Relaxed structures from a DFT study of these cases:
- O on N's site with added H near the interface of Si3N4 on the polar faces of Al0.25Ga0.75N
- O on N's site near the interface of Si3N4 on the polar faces of Al0.25Ga0.75N

They can include metastable forms and reference structures, such as a clean host or a free molecule. Learned potentials proposed many of the starting structures, and made any amorphous part.

A periodic cell (Al20Ga55H22N145OSi50, charge +1, net moment 1 μB), relaxed in r2SCAN:
293
Lattice="11.4786 0 0 -0.4415 11.4701 0 -0.3003 -0.2072 23.7841" pbc="T T T"
H 7.252 10.342 0.011
N 10.187 1.199 0.471
N 0.032 6.627 0.54
N 9.166 4.405 0.673
N 6.977 1.984 0.769
N 3.821 2.712 0.831
N 0.741 3.517 0.833
N 6.078 5.027 0.76
N 2.111 8.897 0.833
N 10.549 9.677 0.816
N 4.29 11.079 0.773
N 1.623 0.41 0.941
N 3.089 5.802 0.941
N 8.293 7.367 0.909
N 5.223 8.041 0.89
N 7.453 10.427 0.998
Ga 8.729 2.498 1.219
Al 0.396 1.676 1.34
Ga 10.129 7.853 1.319
Al 9.237 10.967 1.299
Ga 6.517 0.284 1.404
Ga 3.346 0.892 1.426
Ga 5.675 3.19 1.383
Ga 2.567 4.093 1.445
Ga 10.942 4.866 1.386
Ga 7.823 5.567 1.428
Al 4.752 6.268 1.434
Ga 1.782 7.048 1.36
Al 0.825 10.184 1.403
Ga 6.968 8.63 1.506
Ga 3.886 9.33 1.482
N 8.771 2.519 3.232
N 9.211 10.934 3.228
N 0.35 1.753 3.257
N 5.646 3.32 3.345
N 10.953 4.838 3.301
N 10.088 7.838 3.291
N 0.841 10.072 3.323
N 6.501 0.213 3.351
N 3.47 0.954 3.377
N 2.564 4.055 3.396
N 7.809 5.542 3.353
N 4.811 6.328 3.36
N 1.728 7.113 3.363
N 6.925 8.608 3.419
N 3.878 9.32 3.412
Ga 1.667 0.442 3.909
Ga 10.084 1.256 3.902
Ga 6.982 2.015 3.91
Ga 9.188 4.286 3.932
Al 3.032 5.826 3.907
Ga 8.302 7.338 3.937
Ga 10.531 9.645 3.918
Ga 7.418 10.431 3.918
Ga 3.888 2.752 3.973
Ga 0.796 3.513 3.95
Al 6.071 5.053 3.956
Ga -0.035 6.596 3.961
Al 5.198 8.076 3.993
Al 2.122 8.855 3.987
Ga 4.323 11.145 4.016
N 6.091 5.04 5.845
N 2.989 5.841 5.841
N 1.672 0.446 5.894
N 10.086 1.253 5.853
N 6.974 1.96 5.889
N 3.881 2.747 5.92
N 0.769 3.534 5.91
N 9.24 4.305 5.888
N -0.029 6.543 5.921
N 8.301 7.354 5.882
N 5.176 8.128 5.879
N 2.146 8.853 5.899
N 10.503 9.641 5.912
N 7.371 10.454 5.868
N 4.343 11.13 5.972
Ga 10.088 7.824 6.418
Ga 9.148 10.954 6.411
Al 6.516 0.221 6.508
Ga 0.373 1.732 6.543
Ga 8.744 2.507 6.494
Ga 5.654 3.258 6.518
Ga 2.561 4.048 6.51
Al 10.975 4.785 6.503
Ga 7.854 5.549 6.477
Ga 4.764 6.318 6.502
Al 1.717 7.093 6.474
Ga 6.958 8.649 6.47
Al 3.884 9.368 6.508
Ga 3.436 0.965 6.553
Ga 0.813 10.138 6.557
O 10.04 7.593 8.314
N 6.485 0.236 8.418
N 8.745 2.514 8.441
N 10.996 4.747 8.405
N 7.806 5.54 8.418
N 1.72 7.101 8.374
N 6.963 8.63 8.428
N 3.952 9.331 8.403
N 8.995 11.074 8.351
N 3.422 1.023 8.521
N 0.414 1.68 8.526
N 5.625 3.29 8.48
N 2.607 4.008 8.478
N 4.824 6.318 8.467
N 0.944 10.208 8.546
H 9.541 10.221 8.566
Ga 9.189 4.312 9.02
Al 6.095 5.027 9.045
Ga 0.002 6.511 9.017
Ga 8.263 7.322 9.011
Al 5.235 8.085 9.022
Ga 10.082 1.28 9.111
Ga 6.968 2.008 9.084
Al 3.903 2.77 9.1
Ga 0.85 3.495 9.132
Ga 3.027 5.807 9.088
Ga 2.231 8.837 9.128
Ga 7.32 10.429 9.093
Ga 4.287 11.15 9.067
Al 1.749 0.486 9.191
Ga 10.942 9.585 9.571
N 9.201 4.322 10.943
N 6.138 5.013 10.938
N -0.016 6.665 10.928
N 8.376 7.397 10.905
N 5.232 8.093 10.909
N 10.075 1.3 11.047
N 3.916 2.783 11
N 2.968 5.853 11.034
N 7.452 10.421 11.044
N 4.275 11.057 11.008
N 1.713 0.472 11.115
N 7.045 1.989 11.056
N 0.824 3.501 11.131
N 2.197 8.823 11.101
Ga 10.972 4.869 11.529
N 10.64 9.813 11.472
Ga 6.475 0.18 11.6
Al 8.79 2.588 11.576
Ga 5.681 3.242 11.639
Ga 7.87 5.626 11.584
Ga 4.792 6.278 11.56
Ga 7.002 8.603 11.569
Al 3.958 9.274 11.621
Ga 3.504 0.995 11.719
Al 0.36 1.713 11.667
Al 1.681 7.085 11.686
Ga 10.106 7.906 11.65
Ga 2.612 4.067 11.79
Ga 9.13 11.061 11.825
Ga 1.043 10.169 12.014
H 0.217 1.499 13.238
H 3.739 1.138 13.296
N 6.105 0.013 13.426
N 8.954 2.943 13.381
N 10.809 5.199 13.45
N 6.994 8.273 13.447
N 8.081 5.763 13.493
N 5.015 6.11 13.453
N 9.995 7.795 13.522
N 1.398 7.169 13.552
N 4.079 8.69 13.562
N 5.585 3.148 13.726
N 2.957 4.282 13.659
N 9.031 -0.001 13.816
H 6.556 3.401 13.948
H -0.005 4.524 13.868
Si 9.159 4.562 13.934
N 1.644 9.847 13.872
Si 8.398 7.403 14.025
Si 5.502 7.615 14.05
H 4.279 9.621 13.965
Si -0.201 6.833 14.138
Si 4.561 4.658 14.218
H 0.454 2.643 14.305
Si 2.412 8.334 14.341
H 9.332 10.975 14.37
Si 5.609 1.348 14.457
Si 6.962 11.19 14.499
Si 8.845 1.731 14.576
N 0.558 3.39 15.003
Si 2.18 3.9 15.126
Si 0.916 10.606 15.148
N 7.267 1.392 15.15
N 1.531 0.809 15.386
N 10.684 10.641 15.54
N 9.212 4.317 15.6
N 3.382 2.74 15.705
N 8.467 7.85 15.724
N 4.665 0.464 15.773
N 10.104 1.835 15.771
N 5.697 7.654 15.759
N 6.594 10.176 15.793
N 4.715 4.84 15.947
N -0.376 6.786 15.881
Si 10.626 3.456 16.034
N 2.818 8.035 16.02
Si -0.097 0.804 16.147
Si 3.031 1.182 16.149
H 9.038 5.103 16.213
N 1.954 5.253 16.25
Si 7.041 8.588 16.307
Si 4.546 3.348 16.845
Si 9.81 7.579 16.761
Si 4.383 7.924 16.761
N 1.291 10.018 16.776
Si 5.273 10.863 16.788
H 6.435 2.072 16.937
Si 0.506 5.745 17.019
Si 3.447 5.396 17.059
Si -0.365 10.194 17.167
N 4.251 9.572 17.392
N 11.079 4.205 17.475
Si 2.518 9.158 17.473
N 5.702 2.368 17.587
H 6.814 6.042 17.694
N 2.599 1.353 17.793
N 10.299 8.911 17.802
N -0.145 0.313 17.868
N 9.402 6.426 17.948
N 6.855 0.12 18.037
N 4.063 6.699 17.961
N 7.084 8.765 18.016
N 3.495 4.005 18.055
H 2.043 0.615 18.198
H 8.74 2.136 18.513
N 0.609 6.742 18.452
Si 7.929 5.987 18.653
Si 7.372 10.358 18.744
Si 2.671 2.734 18.796
Si 10.061 3.881 18.914
Si 5.916 1.275 19.017
N 9.641 2.201 18.981
N 8.354 4.423 19.2
Si 10.569 6.506 19.234
N 2.113 8.841 19.202
Si 10.358 0.68 19.282
N 8.978 10.666 19.366
Si 10.109 9.291 19.506
Si 6.5 8.121 19.58
Si 4.276 6.273 19.685
N 4.977 -0.067 19.814
N 1.296 3.024 19.824
Si 1.608 7.262 19.806
N 10.929 4.972 19.939
N 3.811 2.301 19.98
N 5.426 4.899 20.023
N 2.567 5.854 20.137
N 7.498 6.858 20.105
N 4.893 7.92 20.134
N 6.399 2.473 20.238
N 9.901 7.765 20.178
N 6.637 9.751 20.18
Si 7.108 4.042 20.296
N 2.139 0.315 20.364
Si 1.717 10.06 20.442
Si 1.126 4.649 20.473
N -0.028 9.884 20.459
Si 4.893 3.367 20.615
Si 3.772 0.74 20.65
Si 4.78 9.732 20.663
Si 1.124 1.591 20.907
N 10.984 0.931 20.999
H -0.388 10.699 20.973
Si 8.693 7.37 21.326
N 0.706 7.366 21.424
H 0.165 8.231 21.381
N 3.135 9.873 21.537
Si 7.259 10.09 21.776
N 8.362 0.281 22.009
N 7.342 4.322 22.035
N 0.773 4.826 22.187
N 9.544 6.026 22.218
N 8.207 8.744 22.182
H 7.554 0.832 22.323
N 4.067 0.941 22.33
N 4.5 3.648 22.269
N 5.528 10.146 22.268
Si 9.8 1.255 22.366
N 1.661 2.291 22.395
N 10.101 3.033 22.374
H 5.468 6.146 22.391
Si -0.166 6.238 22.5
Si 8.952 4.403 22.682
Si 5.757 4.754 22.789
Si 4.043 10.826 22.808
Si 3.415 2.412 22.893
Si 0.363 3.346 22.892
H 1.884 8.674 23.595
H 10.195 9.445 23.575
H 7.945 7.317 23.681
H 4.941 7.891 23.653

A periodic cell (Al20Ga55H22N145OSi50), relaxed in r2SCAN:
293
Lattice="11.4786 0 0 -0.4415 11.4701 0 -0.3003 -0.2072 23.7841" pbc="T T T"
H 7.299 10.374 0.012
N 10.196 1.201 0.48
N 0.044 6.633 0.53
N 9.172 4.406 0.672
N 6.986 1.986 0.778
N 3.829 2.715 0.836
N 0.75 3.52 0.834
N 6.088 5.027 0.761
N 2.121 8.91 0.829
N 10.561 9.686 0.817
N 4.302 11.085 0.777
N 3.107 5.798 0.922
N 8.298 7.373 0.904
N 5.233 8.045 0.89
N 1.63 0.418 0.956
N 7.473 10.44 1.003
Ga 8.738 2.496 1.242
Ga 1.805 7.053 1.346
Ga 10.136 7.861 1.315
Al 9.255 10.97 1.327
Ga 6.533 0.286 1.425
Ga 3.355 0.897 1.443
Al 0.402 1.684 1.364
Ga 5.685 3.193 1.399
Ga 10.95 4.87 1.387
Ga 7.833 5.572 1.432
Al 4.764 6.27 1.44
Al 0.832 10.189 1.422
Ga 2.575 4.1 1.457
Ga 6.976 8.645 1.508
Ga 3.898 9.335 1.489
N 8.789 2.508 3.248
N 9.234 10.927 3.248
N 0.354 1.762 3.281
N 10.962 4.843 3.292
N 7.822 5.542 3.348
N 1.764 7.124 3.332
N 10.1 7.835 3.272
N 0.846 10.074 3.337
N 6.524 0.213 3.371
N 3.482 0.957 3.39
N 5.656 3.324 3.358
N 2.567 4.062 3.406
N 4.829 6.332 3.362
N 6.931 8.63 3.414
N 3.894 9.331 3.413
Ga 1.674 0.446 3.928
Ga 10.096 1.237 3.95
Ga 6.995 2.019 3.932
Ga 9.202 4.286 3.941
Al 3.049 5.833 3.917
Ga -0.002 6.608 3.933
Ga 8.309 7.349 3.928
Ga 3.894 2.759 3.99
Ga 0.791 3.531 3.987
Al 6.091 5.06 3.975
Al 5.212 8.085 4
Al 2.139 8.861 3.988
Ga 10.539 9.62 3.96
Ga 7.451 10.437 3.962
Ga 4.341 11.15 4.032
N 3.022 5.843 5.846
N 0.074 6.561 5.843
N 8.261 7.386 5.841
N 1.675 0.451 5.904
N 10.096 1.204 5.905
N 6.981 1.96 5.904
N 3.883 2.754 5.934
N 0.741 3.572 5.944
N 9.241 4.279 5.88
N 6.117 5.044 5.862
N 5.178 8.138 5.884
N 2.173 8.867 5.893
N 10.514 9.562 5.937
N 7.418 10.466 5.919
N 4.368 11.137 5.987
Al 6.546 0.221 6.529
Ga 8.761 2.494 6.502
Ga 5.665 3.267 6.529
Ga 2.549 4.059 6.521
Ga 7.904 5.576 6.503
Ga 4.789 6.318 6.509
Al 1.751 7.103 6.461
Ga 10.083 7.695 6.492
Ga 6.961 8.658 6.476
Al 3.892 9.376 6.519
Ga 9.216 10.884 6.547
Ga 3.443 0.964 6.559
Ga 0.377 1.754 6.562
Al 10.93 4.89 6.56
Ga 0.811 10.124 6.552
H 9.77 6.263 7.354
N 6.543 0.214 8.438
N 1.706 7.106 8.367
N 6.965 8.624 8.436
N 3.926 9.33 8.413
N 3.428 1.001 8.527
N 0.423 1.688 8.54
N 8.758 2.51 8.452
N 5.629 3.279 8.493
N 2.619 4.006 8.489
N 11.033 4.753 8.478
N 7.792 5.543 8.457
N 4.819 6.32 8.477
N 0.854 10.194 8.536
N 9.215 10.92 8.507
O 10.138 8.031 8.633
Ga 9.201 4.318 9.03
Ga -0.015 6.564 9.04
Ga 8.276 7.334 9.021
Al 5.225 8.091 9.024
Ga 10.086 1.254 9.112
Ga 6.983 2.002 9.091
Al 3.903 2.756 9.102
Al 6.083 5.024 9.06
Ga 3.016 5.815 9.085
Ga 2.159 8.859 9.117
Ga 7.432 10.412 9.09
Ga 4.314 11.137 9.065
Al 1.733 0.459 9.174
Ga 0.866 3.491 9.157
Ga 10.59 9.81 9.27
N -0.022 6.652 10.948
N 8.355 7.385 10.916
N 5.217 8.089 10.913
N 3.905 2.766 11.005
N 9.193 4.317 10.957
N 6.122 5.002 10.954
N 2.96 5.846 11.036
N 4.266 11.051 11.007
N 1.694 0.455 11.102
N 10.069 1.301 11.06
N 7.041 1.983 11.065
N 2.182 8.809 11.085
N 7.436 10.413 11.052
N 0.826 3.488 11.161
N 10.564 9.777 11.251
Ga 10.969 4.862 11.528
Ga 6.466 0.171 11.592
Al 8.786 2.583 11.582
Ga 5.67 3.229 11.637
Ga 7.858 5.619 11.585
Ga 4.779 6.276 11.559
Ga 10.102 7.912 11.609
Ga 6.986 8.601 11.565
Al 3.934 9.27 11.607
Ga 3.483 0.973 11.714
Al 0.353 1.702 11.67
Al 1.671 7.075 11.68
Ga 2.608 4.058 11.791
Ga 9.123 11.043 11.787
Ga 0.961 10.127 11.894
H 0.215 1.476 13.243
H 3.732 1.129 13.293
N 6.096 0.011 13.424
N 8.942 2.947 13.389
N 6.981 8.283 13.448
N 10.794 5.205 13.453
N 8.075 5.774 13.498
N 5.005 6.115 13.457
N 1.393 7.156 13.549
N 9.992 7.82 13.498
N 4.06 8.696 13.556
N 5.577 3.145 13.731
N 2.956 4.281 13.661
N 9.023 -0.001 13.81
N 1.58 9.835 13.823
H 6.55 3.394 13.947
H -0.015 4.537 13.872
Si 9.149 4.569 13.935
Si 8.395 7.417 14.01
Si 5.489 7.622 14.045
H 4.262 9.631 13.951
Si -0.214 6.843 14.119
Si 4.558 4.66 14.216
H 0.445 2.647 14.296
Si 2.386 8.344 14.32
Si 5.601 1.345 14.45
H 9.322 10.975 14.365
Si 6.955 11.187 14.49
Si 8.837 1.727 14.572
N 0.551 3.39 14.999
N 7.259 1.388 15.149
Si 2.173 3.899 15.12
Si 0.895 10.606 15.116
N 1.524 0.807 15.38
N 10.668 10.649 15.535
N 9.203 4.323 15.603
N 3.37 2.739 15.708
N 8.464 7.859 15.715
N 4.657 0.463 15.771
N 10.095 1.838 15.772
N 5.688 7.657 15.756
N 6.587 10.178 15.79
N 4.71 4.838 15.947
N -0.384 6.794 15.87
Si 10.618 3.459 16.027
N 2.807 8.046 16.007
Si -0.102 0.809 16.141
Si 3.022 1.179 16.145
H 9.043 5.114 16.212
N 1.949 5.255 16.245
Si 7.035 8.59 16.299
Si 4.538 3.347 16.841
Si 9.804 7.585 16.752
Si 4.37 7.929 16.75
N 1.282 10.021 16.754
Si 5.266 10.865 16.782
H 6.426 2.07 16.929
Si 0.499 5.752 17.006
Si 3.441 5.395 17.055
Si -0.369 10.199 17.157
N 4.243 9.576 17.387
N 11.075 4.209 17.468
Si 2.507 9.164 17.456
N 5.696 2.368 17.582
H 6.811 6.045 17.689
N 2.592 1.351 17.791
N 10.296 8.916 17.796
N -0.147 0.316 17.865
N 9.398 6.432 17.942
N 6.851 0.121 18.034
N 4.053 6.702 17.953
N 7.081 8.767 18.011
N 3.489 4.005 18.054
H 2.035 0.615 18.197
N 0.605 6.747 18.442
H 8.741 2.137 18.512
Si 7.926 5.99 18.647
Si 7.369 10.36 18.739
Si 2.668 2.732 18.794
Si 10.06 3.884 18.907
Si 5.912 1.278 19.012
N 9.642 2.204 18.98
N 8.353 4.426 19.194
Si 10.567 6.51 19.226
N 2.106 8.847 19.192
Si 10.359 0.683 19.282
N 8.975 10.67 19.363
Si 10.108 9.295 19.5
Si 6.499 8.124 19.575
Si 4.272 6.276 19.677
N 4.976 -0.064 19.811
N 1.294 3.025 19.822
Si 1.604 7.266 19.796
N 10.928 4.976 19.931
N 3.81 2.302 19.978
N 5.423 4.902 20.016
N 2.563 5.857 20.129
N 7.497 6.86 20.1
N 4.891 7.923 20.128
N 6.398 2.476 20.232
N 9.899 7.768 20.171
N 6.636 9.753 20.175
Si 7.108 4.044 20.293
N 2.139 0.317 20.364
Si 1.716 10.062 20.438
Si 1.123 4.651 20.47
N -0.03 9.887 20.455
Si 4.892 3.37 20.612
Si 3.771 0.742 20.652
Si 4.779 9.737 20.661
Si 1.124 1.594 20.91
N 10.985 0.932 21
H -0.389 10.701 20.97
Si 8.694 7.37 21.323
N 0.705 7.366 21.413
H 0.164 8.231 21.374
N 3.135 9.877 21.533
Si 7.258 10.091 21.774
N 8.366 0.281 22.016
N 7.345 4.322 22.031
N 0.772 4.826 22.181
N 9.545 6.026 22.211
N 8.206 8.745 22.173
H 7.561 0.828 22.346
N 4.07 0.944 22.33
N 4.504 3.647 22.267
N 5.528 10.148 22.263
Si 9.805 1.254 22.379
N 1.666 2.293 22.395
N 10.107 3.033 22.375
H 5.469 6.141 22.388
Si -0.164 6.24 22.499
Si 8.955 4.402 22.685
Si 5.761 4.751 22.794
Si 4.048 10.831 22.813
Si 3.42 2.413 22.9
Si 0.369 3.347 22.896
H 1.894 8.705 23.591
H 10.213 9.467 23.576
H 7.942 7.319 23.676
H 4.948 7.892 23.653

A periodic cell (Al20Ga55H22N145OSi50, charge +1, net moment 1 μB), relaxed in r2SCAN:
293
Lattice="11.4786 0 0 -0.4415 11.4701 0 -0.3003 -0.2072 23.7841" pbc="T T T"
H 7.264 10.241 0.039
N 10.201 1.2 0.457
N 0.047 6.625 0.526
N 9.178 4.401 0.663
N 6.086 5.022 0.746
N 6.993 1.984 0.758
N 3.83 2.714 0.823
N 0.748 3.518 0.827
N 2.121 8.893 0.811
N 10.568 9.679 0.786
N 4.299 11.083 0.762
N 1.636 0.415 0.935
N 3.098 5.799 0.92
N 8.299 7.375 0.937
N 5.254 8.043 0.932
N 7.464 10.406 1.019
Ga 8.747 2.49 1.218
Al 0.406 1.678 1.337
Ga 1.795 7.044 1.347
Ga 10.158 7.854 1.284
Al 9.259 10.97 1.266
Ga 6.526 0.284 1.378
Ga 3.357 0.897 1.422
Ga 5.685 3.184 1.373
Ga 2.575 4.092 1.437
Ga 10.952 4.867 1.382
Ga 7.832 5.552 1.403
Al 4.76 6.253 1.415
Al 0.841 10.187 1.388
Ga 3.888 9.338 1.458
Ga 6.988 8.627 1.583
N 8.791 2.498 3.235
N 9.254 10.944 3.192
N 6.512 0.221 3.333
N 0.365 1.753 3.257
N 5.658 3.316 3.337
N 10.966 4.837 3.299
N 7.824 5.509 3.329
N 4.815 6.303 3.339
N 10.139 7.838 3.254
N 0.859 10.073 3.305
N 3.491 0.951 3.371
N 2.575 4.048 3.389
N 1.75 7.108 3.355
N 3.877 9.328 3.385
N 6.952 8.604 3.545
Ga 1.687 0.443 3.904
Ga 10.113 1.248 3.929
Ga 6.994 2.022 3.915
Ga 9.211 4.259 3.933
Al 3.037 5.81 3.909
Ga 8.415 7.254 3.874
Al 5.125 8.046 3.937
Ga 10.555 9.649 3.906
Ga 7.488 10.536 3.881
Ga 3.901 2.748 3.973
Ga 0.809 3.51 3.954
Al 6.084 5.042 3.951
Ga -0.006 6.59 3.963
Al 2.128 8.855 3.978
Ga 4.341 11.145 4.016
N 6.107 5.039 5.84
N 3.005 5.838 5.84
N 8.372 7.311 5.846
N 5.16 8.114 5.835
Ga 6.994 8.618 5.78
N 1.697 0.452 5.882
N 10.1 1.212 5.886
N 6.989 1.948 5.891
N 3.897 2.745 5.919
N 0.778 3.537 5.912
N 9.256 4.287 5.888
N -0.019 6.548 5.931
N 2.169 8.849 5.885
N 10.535 9.637 5.878
N 7.434 10.472 5.867
N 4.378 11.121 5.972
Ga 10.127 7.853 6.449
Al 6.546 0.21 6.529
Ga 8.764 2.485 6.505
Ga 5.668 3.25 6.525
Ga 2.571 4.043 6.517
Al 10.984 4.787 6.509
Ga 7.871 5.527 6.48
Ga 4.778 6.306 6.514
Al 1.734 7.093 6.48
Al 3.892 9.37 6.518
Ga 0.839 10.143 6.543
Ga 9.219 10.907 6.545
Ga 3.457 0.96 6.556
Ga 0.389 1.731 6.553
H 6.889 8.902 7.672
N 6.548 0.215 8.436
N 8.758 2.504 8.449
N 10.99 4.791 8.408
N 7.824 5.555 8.417
N 1.728 7.104 8.373
O 10.091 7.876 8.434
N 3.921 9.33 8.408
N 3.433 1.002 8.52
N 0.423 1.698 8.525
N 5.631 3.291 8.483
N 2.614 4.008 8.479
N 4.832 6.327 8.473
N 0.848 10.193 8.518
N 9.214 10.91 8.5
N 6.934 8.669 8.653
Ga 9.201 4.306 9.034
Ga 0.014 6.553 9.039
Ga 8.282 7.32 9.037
Ga 10.095 1.253 9.121
Ga 6.979 2.011 9.097
Al 3.902 2.758 9.106
Ga 0.85 3.509 9.139
Al 6.1 5.031 9.057
Ga 3.025 5.807 9.095
Al 5.16 8.085 9.088
Ga 2.151 8.865 9.129
Ga 4.315 11.137 9.079
Al 1.733 0.464 9.173
Ga 7.453 10.5 9.193
Ga 10.587 9.776 9.262
N 6.128 5.011 10.946
N -0.021 6.653 10.938
N 8.351 7.391 10.919
N 3.905 2.772 11.002
N 9.193 4.321 10.952
N 2.962 5.846 11.037
N 5.204 8.091 10.951
N 4.268 11.055 11.016
N 1.689 0.459 11.09
N 10.069 1.303 11.062
N 7.038 1.992 11.065
N 0.82 3.501 11.132
N 2.185 8.814 11.09
N 7.44 10.439 11.116
N 10.564 9.775 11.246
Ga 10.966 4.867 11.538
Ga 6.456 0.191 11.625
Al 8.786 2.586 11.59
Ga 5.668 3.237 11.643
Ga 7.859 5.622 11.599
Ga 4.778 6.272 11.579
Ga 10.104 7.917 11.615
Ga 6.984 8.611 11.589
Al 3.927 9.281 11.642
Ga 3.472 0.978 11.721
Al 0.356 1.711 11.662
Al 1.673 7.079 11.686
Ga 2.605 4.06 11.793
Ga 9.141 11.052 11.837
Ga 0.958 10.131 11.903
H 0.235 1.515 13.238
H 3.68 1.126 13.293
N 6.09 0.034 13.448
N 8.94 2.951 13.394
N 10.795 5.206 13.456
N 8.075 5.775 13.505
N 5.007 6.114 13.466
N 9.992 7.819 13.499
N 6.98 8.28 13.46
N 1.393 7.158 13.551
N 4.06 8.701 13.575
N 5.577 3.15 13.735
N 2.954 4.282 13.661
N 9.024 0.013 13.841
N 1.584 9.836 13.829
H 6.55 3.404 13.948
H -0.015 4.538 13.878
Si 9.149 4.571 13.945
Si 8.396 7.419 14.02
H 4.259 9.63 13.984
Si -0.212 6.845 14.126
Si 5.489 7.622 14.058
Si 4.555 4.66 14.224
H 0.446 2.655 14.3
Si 2.383 8.345 14.332
H 9.321 10.988 14.401
Si 5.61 1.364 14.482
Si 6.955 11.202 14.511
Si 8.839 1.738 14.59
N 0.552 3.398 15.003
Si 2.173 3.904 15.125
Si 0.896 10.61 15.118
N 7.262 1.403 15.173
N 1.524 0.813 15.379
N 10.669 10.653 15.537
N 9.205 4.325 15.61
N 3.374 2.743 15.709
N 8.465 7.864 15.72
N 4.657 0.471 15.784
N 10.1 1.846 15.783
N 5.689 7.658 15.765
N 6.583 10.181 15.797
N -0.383 6.798 15.873
Si 10.623 3.466 16.036
N 4.71 4.842 15.952
N 2.805 8.046 16.017
Si -0.099 0.813 16.145
Si 3.021 1.183 16.148
H 9.039 5.114 16.221
N 1.95 5.26 16.248
Si 7.035 8.593 16.305
Si 4.54 3.351 16.848
Si 9.805 7.589 16.757
Si 4.37 7.931 16.759
N 1.283 10.026 16.755
Si 5.264 10.866 16.791
H 6.433 2.081 16.938
Si 0.501 5.757 17.011
Si 3.441 5.399 17.058
Si -0.369 10.201 17.157
N 4.241 9.578 17.393
N 11.078 4.216 17.475
Si 2.505 9.168 17.459
N 5.699 2.374 17.59
H 6.809 6.049 17.694
N 2.587 1.357 17.791
N 10.298 8.919 17.8
N -0.145 0.317 17.867
N 9.397 6.437 17.946
N 6.854 0.123 18.038
N 4.054 6.704 17.959
N 7.083 8.769 18.016
N 3.489 4.01 18.058
H 2.025 0.622 18.194
N 0.604 6.751 18.447
H 8.75 2.141 18.491
Si 7.926 5.994 18.65
Si 7.371 10.361 18.743
Si 2.664 2.737 18.791
Si 10.061 3.889 18.911
Si 5.917 1.278 19.014
N 9.64 2.208 18.98
N 8.353 4.428 19.193
Si 10.565 6.516 19.231
N 2.106 8.85 19.193
Si 10.357 0.686 19.276
N 8.976 10.673 19.367
Si 10.108 9.298 19.503
Si 6.499 8.124 19.577
Si 4.272 6.279 19.679
N 4.977 -0.064 19.812
N 1.29 3.028 19.82
Si 1.606 7.269 19.795
N 10.926 4.981 19.938
N 3.804 2.305 19.978
N 5.424 4.905 20.02
N 2.563 5.86 20.131
N 7.495 6.861 20.106
N 4.891 7.924 20.131
N 6.397 2.476 20.235
N 9.894 7.774 20.179
N 6.638 9.753 20.18
Si 7.108 4.044 20.288
N 2.138 0.318 20.36
Si 1.713 10.064 20.436
Si 1.125 4.655 20.465
N -0.031 9.887 20.462
Si 3.77 0.744 20.643
Si 4.891 3.371 20.605
Si 4.778 9.733 20.657
Si 1.124 1.596 20.901
N 10.985 0.935 20.992
H -0.389 10.704 20.972
Si 8.688 7.373 21.328
N 0.705 7.37 21.415
H 0.164 8.235 21.374
N 3.133 9.874 21.532
Si 7.255 10.093 21.777
N 8.364 0.279 22.017
N 7.346 4.324 22.027
N 0.776 4.828 22.179
N 9.544 6.031 22.218
N 8.192 8.739 22.195
H 7.559 0.831 22.338
N 4.069 0.944 22.323
N 4.501 3.651 22.261
N 5.526 10.144 22.269
Si 9.807 1.257 22.356
N 1.664 2.293 22.39
N 10.107 3.036 22.365
H 5.467 6.15 22.388
Si -0.162 6.239 22.486
Si 8.958 4.403 22.671
Si 5.76 4.754 22.773
Si 4.041 10.829 22.796
Si 3.417 2.414 22.884
Si 0.367 3.348 22.885
H 10.227 9.452 23.544
H 1.888 8.665 23.572
H 7.918 7.367 23.713
H 5.026 7.909 23.696
